- LaCu2Ge2 in I4/mmm, (103) surface, ending in Cu over Ge: r²SCAN surface energy 1.0 J/m2
- TlFe2Se2(021) surface in Cmcm, outermost layer half a plane of Fe, subsurface Se: r²SCAN surface energy 0.5 J/m2
- Pd2RhTe4(110) surface in C2/m, outermost layer Te, subsurface Pd: r²SCAN surface energy 0.4 J/m2
- Na5VO5(010) surface in Pbcm, outermost layer O, subsurface O and 3 Na: r²SCAN surface energy 0.6 J/m2